tetragonal La$_4$Ga$_2$C in #139 was studied in r2SCAN, where its real part of the dielectric constant at a wavelength of 633 nm equals 1.1 and its absorptive part ε$_2$ of the complex permittivity for 633 nm light equals 23.
Within r2SCAN, tetragonal Hf$_2$WAl in #123 is found to have a real part of the dielectric constant at a wavelength of 633 nm of 11 and an absorptive part ε$_2$ of the complex permittivity for 633 nm light of 19.
Within r2SCAN, tetragonal La$_2$Pt$_3$Ga$_4$Al in #115 is found to have a real part of the dielectric constant at a wavelength of 633 nm of -4.3 and an absorptive part ε$_2$ of the complex permittivity for 633 nm light of 15.
tetragonal ZrMnFeP$_2$ in #119 was studied in r2SCAN, where its real part of the dielectric constant at a wavelength of 633 nm equals 5.7 and its absorptive part ε$_2$ of the complex permittivity for 633 nm light equals 14.
Within r2SCAN, tetragonal Sc$_2$Pt$_3$CuSi$_4$ in #115 is found to have a real part of the dielectric constant at a wavelength of 633 nm of 0.21 and an absorptive part ε$_2$ of the complex permittivity for 633 nm light of 11.
trigonal Sr$_2$YS$_3$ in #164 was studied in r2SCAN, where its real part of the dielectric constant at a wavelength of 633 nm equals 0.16 and its absorptive part ε$_2$ of the complex permittivity for 633 nm light equals 0.96.
orthorhombic YRh$_2$Bi$_2$ in #59 was studied in r2SCAN, where its real part of the dielectric constant at a wavelength of 633 nm equals 0.98 and its absorptive part ε$_2$ of the complex permittivity for 633 nm light equals 21.
Within r2SCAN+rVV10, Y4SnSbTe2 in P2/m is found to have a real part of the dielectric constant at a wavelength of 633 nm of 7.1 and an absorptive part ε$_2$ of the complex permittivity for 633 nm light of 9.7.
orthorhombic Zr$_3$Al in #59 was studied in r2SCAN, where its real part of the dielectric constant at a wavelength of 633 nm equals 1.8 and its absorptive part ε$_2$ of the complex permittivity for 633 nm light equals 26.
tetragonal CaLa$_2$Pd$_9$ in #123 was studied in r2SCAN, where its real part of the dielectric constant at a wavelength of 633 nm equals 14 and its absorptive part ε$_2$ of the complex permittivity for 633 nm light equals 19.
orthorhombic Sc$_4$SeS$_3$ in #65 was studied in r2SCAN, where its real part of the dielectric constant at a wavelength of 633 nm equals -6.5 and its absorptive part ε$_2$ of the complex permittivity for 633 nm light equals 5.3.
Within r2SCAN, monoclinic Sr$_3$Ag$_2$In$_4$ in #12 is found to have a real part of the dielectric constant at a wavelength of 633 nm of -10 and an absorptive part ε$_2$ of the complex permittivity for 633 nm light of 20.
Within r2SCAN, monoclinic Ca$_3$Ga$_4$Al$_7$ in #12 is found to have a real part of the dielectric constant at a wavelength of 633 nm of -1.4 and an absorptive part ε$_2$ of the complex permittivity for 633 nm light of 31.
tetragonal LaCuGa$_2$Al in #119 was studied in r2SCAN, where its real part of the dielectric constant at a wavelength of 633 nm equals 3.3 and its absorptive part ε$_2$ of the complex permittivity for 633 nm light equals 21.
B2 ScCu in Pm-3m was studied in r2SCAN, where its real part of the dielectric constant at a wavelength of 633 nm equals -2.8 and its absorptive part ε$_2$ of the complex permittivity for 633 nm light equals 7.0.
Within r2SCAN, YMgAl in Imma is found to have a real part of the dielectric constant at a wavelength of 633 nm of -3.3 and an absorptive part ε$_2$ of the complex permittivity for 633 nm light of 21.